DFT results

Crystal & Symmetry & System & Method & Ir Mössbauer isomer shift with respect to iridium metal [mm/s] \\
\hline
Ca2IrGa12 & P4/mmm & 193Ir Mössbauer spectrum & r2SCAN & 0.28 \\